First-principles data

collision-limit rate theory on CCSD(T)//ωB97X-D3(BJ) predicts that the gas-phase protolysis ZrH3Cl + H2 → ZrH4 + HCl (remark: the same calculation in ωB97M-V missed its lab check on rates; no saddle was found, and the real rate may be far lower) has an upper limit to log₁₀ k at 100 °C (high-pressure limit, k in cm³ molecule⁻¹ s⁻¹) of -39.3, an upper limit to log₁₀ k at 200 °C (high-pressure limit, k in cm³ molecule⁻¹ s⁻¹) of -32.8, an upper limit to log₁₀ k at 300 °C (high-pressure limit, k in cm³ molecule⁻¹ s⁻¹) of -28.7 and an upper limit to log₁₀ k at 400 °C (high-pressure limit, k in cm³ molecule⁻¹ s⁻¹) of -25.7.
collision theory for hard spheres 5 Å across predicts that the formation of Ga(N(CH3)2)F2 and Al(N(CH3)2)2F from GaF3 and Al(N(CH3)2)3 via gas-phase ligand exchange (remark: not checked against measurements; no saddle was found, and the real rate may be far lower; the pair may be trapped as a complex) has an upper limit to log₁₀ k at 100 °C (high-pressure limit, k in cm³ molecule⁻¹ s⁻¹) of -9.6, an upper limit to log₁₀ k at 200 °C (high-pressure limit, k in cm³ molecule⁻¹ s⁻¹) of -9.5, an upper limit to log₁₀ k at 300 °C (high-pressure limit, k in cm³ molecule⁻¹ s⁻¹) of -9.5 and an upper limit to log₁₀ k at 400 °C (high-pressure limit, k in cm³ molecule⁻¹ s⁻¹) of -9.5.
collision-limit rate theory on CCSD(T)//ωB97X-D3(BJ) predicts that Ti(CH3)2F2 + Al(CH3)3 → Ti(CH3)3F + Al(CH3)2F (gas-phase ligand exchange) (remark: not checked against measurements; no saddle was found, and the real rate may be far lower) has an upper limit to log₁₀ k at 100 °C (high-pressure limit, k in cm³ molecule⁻¹ s⁻¹) of -10.9, an upper limit to log₁₀ k at 200 °C (high-pressure limit, k in cm³ molecule⁻¹ s⁻¹) of -10.4, an upper limit to log₁₀ k at 300 °C (high-pressure limit, k in cm³ molecule⁻¹ s⁻¹) of -10.1 and an upper limit to log₁₀ k at 400 °C (high-pressure limit, k in cm³ molecule⁻¹ s⁻¹) of -9.9.
collision-limit rate theory on ωB97M-V//ωB97X-D3(BJ) gives the gas-phase ligand exchange MnCp2 + AlH3 → MnHCp + AlH2Cp (remark: not checked against measurements; no saddle was found, and the real rate may be far lower; a ground state's spin is unsure) an upper limit to log₁₀ k at 100 °C (high-pressure limit, k in cm³ molecule⁻¹ s⁻¹) of -12.8, an upper limit to log₁₀ k at 200 °C (high-pressure limit, k in cm³ molecule⁻¹ s⁻¹) of -11.7, an upper limit to log₁₀ k at 300 °C (high-pressure limit, k in cm³ molecule⁻¹ s⁻¹) of -11.0 and an upper limit to log₁₀ k at 400 °C (high-pressure limit, k in cm³ molecule⁻¹ s⁻¹) of -10.4.
collision-limit rate theory on CCSD(T)//ωB97X-D3(BJ) predicts that the gas-phase abstraction Si(CH3)3(N(CH3)2) + Br → Si(CH2)(CH3)2(N(CH3)2) + HBr (remark: this method's rates of abstraction were about tenfold off measurements; no saddle was found, and the real rate may be far lower) has an upper limit to log₁₀ k at 100 °C (high-pressure limit, k in cm³ molecule⁻¹ s⁻¹) of -15.7, an upper limit to log₁₀ k at 200 °C (high-pressure limit, k in cm³ molecule⁻¹ s⁻¹) of -14.0, an upper limit to log₁₀ k at 300 °C (high-pressure limit, k in cm³ molecule⁻¹ s⁻¹) of -12.9 and an upper limit to log₁₀ k at 400 °C (high-pressure limit, k in cm³ molecule⁻¹ s⁻¹) of -12.1.
collision-limit rate theory on CCSD(T)//ωB97X-D3(BJ) gives the gas-phase protolysis Pt(NH2)Cl(CO)2 + NH3 → Pt(NH2)2(CO)2 + HCl (remark: the same calculation in ωB97M-V missed its lab check on rates; no saddle was found, and the real rate may be far lower) an upper limit to log₁₀ k at 100 °C (high-pressure limit, k in cm³ molecule⁻¹ s⁻¹) of -22.0, an upper limit to log₁₀ k at 200 °C (high-pressure limit, k in cm³ molecule⁻¹ s⁻¹) of -19.3, an upper limit to log₁₀ k at 300 °C (high-pressure limit, k in cm³ molecule⁻¹ s⁻¹) of -17.6 and an upper limit to log₁₀ k at 400 °C (high-pressure limit, k in cm³ molecule⁻¹ s⁻¹) of -16.4.
collision-limit rate theory on r2SCAN-D4//ωB97X-D3(BJ) gives the homogeneous gas-phase protolytic reaction between Al(CH3O)F2 and CH3OH producing Al(CH3O)2F and HF (remark: the same calculation in ωB97M-V missed its lab check on rates; no saddle was found, and the real rate may be far lower; the pair may be trapped as a complex) an upper limit to log₁₀ k at 100 °C (high-pressure limit, k in cm³ molecule⁻¹ s⁻¹) of -16.7, an upper limit to log₁₀ k at 200 °C (high-pressure limit, k in cm³ molecule⁻¹ s⁻¹) of -15.4, an upper limit to log₁₀ k at 300 °C (high-pressure limit, k in cm³ molecule⁻¹ s⁻¹) of -14.5 and an upper limit to log₁₀ k at 400 °C (high-pressure limit, k in cm³ molecule⁻¹ s⁻¹) of -13.8.
collision-limit rate theory on ωB97M-V//ωB97X-D3(BJ) predicts that the gas-phase ligand exchange Hf(CH3)2Cl2 + Al(CH3)3 → Hf(CH3)3Cl + Al(CH3)2Cl (remark: not checked against measurements; no saddle was found, and the real rate may be far lower; a second search found a slower path, over a saddle) has an upper limit to log₁₀ k at 100 °C (high-pressure limit, k in cm³ molecule⁻¹ s⁻¹) of -13.4, an upper limit to log₁₀ k at 200 °C (high-pressure limit, k in cm³ molecule⁻¹ s⁻¹) of -12.4, an upper limit to log₁₀ k at 300 °C (high-pressure limit, k in cm³ molecule⁻¹ s⁻¹) of -11.7 and an upper limit to log₁₀ k at 400 °C (high-pressure limit, k in cm³ molecule⁻¹ s⁻¹) of -11.2.
collision-limit rate theory on PBE0-D3(BJ)//ωB97X-D3(BJ) gives the gas-phase ligand exchange TaH3F2 + AlH3 → TaH4F + AlH2F (remark: not checked against measurements; no saddle was found, and the real rate may be far lower; the pair may be trapped as a complex) an upper limit to log₁₀ k at 100 °C (high-pressure limit, k in cm³ molecule⁻¹ s⁻¹) of -14.7, an upper limit to log₁₀ k at 200 °C (high-pressure limit, k in cm³ molecule⁻¹ s⁻¹) of -13.3, an upper limit to log₁₀ k at 300 °C (high-pressure limit, k in cm³ molecule⁻¹ s⁻¹) of -12.3 and an upper limit to log₁₀ k at 400 °C (high-pressure limit, k in cm³ molecule⁻¹ s⁻¹) of -11.6.
collision-limit rate theory on PBE0-D3(BJ)//ωB97X-D3(BJ) predicts that the gas-phase protolysis In(OH)Cl2 + H2O → In(OH)2Cl + HCl (remark: the same calculation in ωB97M-V missed its lab check on rates; no saddle was found, and the real rate may be far lower) has an upper limit to log₁₀ k at 100 °C (high-pressure limit, k in cm³ molecule⁻¹ s⁻¹) of -21.5, an upper limit to log₁₀ k at 200 °C (high-pressure limit, k in cm³ molecule⁻¹ s⁻¹) of -19.0, an upper limit to log₁₀ k at 300 °C (high-pressure limit, k in cm³ molecule⁻¹ s⁻¹) of -17.3 and an upper limit to log₁₀ k at 400 °C (high-pressure limit, k in cm³ molecule⁻¹ s⁻¹) of -16.1.
collision-limit rate theory on PW6B95-D3(BJ)//ωB97X-D3(BJ) gives the gas-phase ligand exchange ScCp2Cl + Si2H6 → ScHCp2 + SiH3SiH2Cl (remark: not checked against measurements; no saddle was found, and the real rate may be far lower) an upper limit to log₁₀ k at 100 °C (high-pressure limit, k in cm³ molecule⁻¹ s⁻¹) of -27.6, an upper limit to log₁₀ k at 200 °C (high-pressure limit, k in cm³ molecule⁻¹ s⁻¹) of -23.6, an upper limit to log₁₀ k at 300 °C (high-pressure limit, k in cm³ molecule⁻¹ s⁻¹) of -20.9 and an upper limit to log₁₀ k at 400 °C (high-pressure limit, k in cm³ molecule⁻¹ s⁻¹) of -19.1.
collision-limit rate theory on CCSD(T)//ωB97X-D3(BJ) predicts that the gas-phase insertion YCl3 + SiCl2 → Y(SiCl3)Cl2 (remark: the same calculation in ωB97M-V missed its lab check on rates; no saddle was found, and the real rate may be far lower; a species has a lower isomer; may be far slower at low pressure; the bond is only partly broken in the product) has an upper limit to log₁₀ k at 100 °C (high-pressure limit, k in cm³ molecule⁻¹ s⁻¹) of -9.6, an upper limit to log₁₀ k at 200 °C (high-pressure limit, k in cm³ molecule⁻¹ s⁻¹) of -9.5, an upper limit to log₁₀ k at 300 °C (high-pressure limit, k in cm³ molecule⁻¹ s⁻¹) of -9.5 and an upper limit to log₁₀ k at 400 °C (high-pressure limit, k in cm³ molecule⁻¹ s⁻¹) of -9.5.
collision-limit rate theory on CCSD(T)//ωB97X-D3(BJ) gives Co(CH2CHCH2)(CO)3 + AlI3 → CoI(CO)3 + Al(CH2CHCH2)I2 (gas-phase ligand exchange) (remark: not checked against measurements; no saddle was found, and the real rate may be far lower; a large T1 diagnostic; needs a change of spin, so may be far slower; another path, which needs no crossing of spins, may set the rate) an upper bound on log10(k∞/cm³ molecule⁻¹ s⁻¹) on the triplet surface at 100 °C of -20.9, an upper bound on log10(k∞/cm³ molecule⁻¹ s⁻¹) on the triplet surface at 200 °C of -17.9, an upper bound on log10(k∞/cm³ molecule⁻¹ s⁻¹) on the triplet surface at 300 °C of -15.9 and an upper bound on log10(k∞/cm³ molecule⁻¹ s⁻¹) on the triplet surface at 400 °C of -14.5.
collision theory for hard spheres 5 Å across gives RhHF5 + AlH3 → RhH2F4 + AlH2F (gas-phase ligand exchange) (remark: not checked against measurements; no saddle was found, and the real rate may be far lower; the pair may be trapped as a complex) an upper limit to log₁₀ k at 100 °C (high-pressure limit, k in cm³ molecule⁻¹ s⁻¹) of -9.4, an upper limit to log₁₀ k at 200 °C (high-pressure limit, k in cm³ molecule⁻¹ s⁻¹) of -9.3, an upper limit to log₁₀ k at 300 °C (high-pressure limit, k in cm³ molecule⁻¹ s⁻¹) of -9.3 and an upper limit to log₁₀ k at 400 °C (high-pressure limit, k in cm³ molecule⁻¹ s⁻¹) of -9.2.
collision theory for hard spheres 5 Å across gives the gas-phase protolysis Ti(N(CH3)2)2Cl2 + HCOOH → Ti(N(CH3)2)(HCOO)Cl2 + HN(CH3)2 (remark: not checked against measurements; no saddle was found, and the real rate may be far lower) an upper limit to log₁₀ k at 100 °C (high-pressure limit, k in cm³ molecule⁻¹ s⁻¹) of -9.4, an upper limit to log₁₀ k at 200 °C (high-pressure limit, k in cm³ molecule⁻¹ s⁻¹) of -9.4, an upper limit to log₁₀ k at 300 °C (high-pressure limit, k in cm³ molecule⁻¹ s⁻¹) of -9.4 and an upper limit to log₁₀ k at 400 °C (high-pressure limit, k in cm³ molecule⁻¹ s⁻¹) of -9.3.
collision-limit rate theory on ωB97M-V//ωB97X-D3(BJ) gives the gas-phase ligand exchange CuI + TiCl4 → CuCl + TiCl3I (remark: not checked against measurements; no saddle was found, and the real rate may be far lower; one step's saddle wasn't found in DFT) an upper limit to log₁₀ k at 100 °C (high-pressure limit, k in cm³ molecule⁻¹ s⁻¹) of -16.9, an upper limit to log₁₀ k at 200 °C (high-pressure limit, k in cm³ molecule⁻¹ s⁻¹) of -15.2, an upper limit to log₁₀ k at 300 °C (high-pressure limit, k in cm³ molecule⁻¹ s⁻¹) of -14.1 and an upper limit to log₁₀ k at 400 °C (high-pressure limit, k in cm³ molecule⁻¹ s⁻¹) of -13.4.
collision-limit rate theory on ωB97M-V//ωB97X-D3(BJ) predicts that the gas-phase ligand exchange ScCp2Cl + GeH4 → ScHCp2 + GeH3Cl (remark: not checked against measurements; no saddle was found, and the real rate may be far lower) has an upper limit to log₁₀ k at 100 °C (high-pressure limit, k in cm³ molecule⁻¹ s⁻¹) of -29.6, an upper limit to log₁₀ k at 200 °C (high-pressure limit, k in cm³ molecule⁻¹ s⁻¹) of -25.1, an upper limit to log₁₀ k at 300 °C (high-pressure limit, k in cm³ molecule⁻¹ s⁻¹) of -22.2 and an upper limit to log₁₀ k at 400 °C (high-pressure limit, k in cm³ molecule⁻¹ s⁻¹) of -20.1.
collision-limit rate theory on PW6B95-D3(BJ)//ωB97X-D3(BJ) predicts that the protolysis reaction ScBr3(g) + CH3CH(CH3)OH(g) → Sc(CH3CH(CH3)O)Br2(g) + HBr(g) (remark: the same calculation in ωB97M-V missed its lab check on rates; no saddle was found, and the real rate may be far lower; the pair may be trapped as a complex) has an upper limit to log₁₀ k at 100 °C (high-pressure limit, k in cm³ molecule⁻¹ s⁻¹) of -11.1, an upper limit to log₁₀ k at 200 °C (high-pressure limit, k in cm³ molecule⁻¹ s⁻¹) of -10.9, an upper limit to log₁₀ k at 300 °C (high-pressure limit, k in cm³ molecule⁻¹ s⁻¹) of -10.7 and an upper limit to log₁₀ k at 400 °C (high-pressure limit, k in cm³ molecule⁻¹ s⁻¹) of -10.6.
collision theory for hard spheres 5 Å across predicts that the gas-phase ligand exchange Mo((CH3)3CN)2(N(CH3)2)2 + AlH(CH3)2 → MoH((CH3)3CN)2(N(CH3)2) + Al(N(CH3)2)(CH3)2 (remark: not checked against measurements; no saddle was found, and the real rate may be far lower; the pair may be trapped as a complex) has an upper limit to log₁₀ k at 100 °C (high-pressure limit, k in cm³ molecule⁻¹ s⁻¹) of -9.5, an upper limit to log₁₀ k at 200 °C (high-pressure limit, k in cm³ molecule⁻¹ s⁻¹) of -9.5, an upper limit to log₁₀ k at 300 °C (high-pressure limit, k in cm³ molecule⁻¹ s⁻¹) of -9.4 and an upper limit to log₁₀ k at 400 °C (high-pressure limit, k in cm³ molecule⁻¹ s⁻¹) of -9.4.
collision theory for hard spheres 5 Å across predicts that vapor-phase GeH2 insertion into a bond of SnCl2 producing Sn(GeH2Cl)Cl (remark: not checked against measurements; no saddle was found, and the real rate may be far lower; may be far slower at low pressure) has an upper limit to log₁₀ k at 100 °C (high-pressure limit, k in cm³ molecule⁻¹ s⁻¹) of -9.5, an upper limit to log₁₀ k at 200 °C (high-pressure limit, k in cm³ molecule⁻¹ s⁻¹) of -9.5, an upper limit to log₁₀ k at 300 °C (high-pressure limit, k in cm³ molecule⁻¹ s⁻¹) of -9.4 and an upper limit to log₁₀ k at 400 °C (high-pressure limit, k in cm³ molecule⁻¹ s⁻¹) of -9.4.
collision-limit rate theory on CCSD(T)//ωB97X-D3(BJ) predicts that the gas-phase ligand exchange HfI4 + Ga(CH3)3 → Hf(CH3)I3 + Ga(CH3)2I (remark: not checked against measurements; no saddle was found, and the real rate may be far lower) has an upper limit to log₁₀ k at 100 °C (high-pressure limit, k in cm³ molecule⁻¹ s⁻¹) of -11.3, an upper limit to log₁₀ k at 200 °C (high-pressure limit, k in cm³ molecule⁻¹ s⁻¹) of -10.6, an upper limit to log₁₀ k at 300 °C (high-pressure limit, k in cm³ molecule⁻¹ s⁻¹) of -10.1 and an upper limit to log₁₀ k at 400 °C (high-pressure limit, k in cm³ molecule⁻¹ s⁻¹) of -9.9.
collision-limit rate theory on PW6B95-D3(BJ)//ωB97X-D3(BJ) predicts that vapor-phase GeH2 insertion into a bond of HfF4 producing Hf(GeH2F)F3 (remark: the same calculation in ωB97M-V missed its lab check on rates; no saddle was found, and the real rate may be far lower; may be far slower at low pressure; the bond is only partly broken in the product) has an upper limit to log₁₀ k at 100 °C (high-pressure limit, k in cm³ molecule⁻¹ s⁻¹) of -9.5, an upper limit to log₁₀ k at 200 °C (high-pressure limit, k in cm³ molecule⁻¹ s⁻¹) of -9.5, an upper limit to log₁₀ k at 300 °C (high-pressure limit, k in cm³ molecule⁻¹ s⁻¹) of -9.5 and an upper limit to log₁₀ k at 400 °C (high-pressure limit, k in cm³ molecule⁻¹ s⁻¹) of -9.5.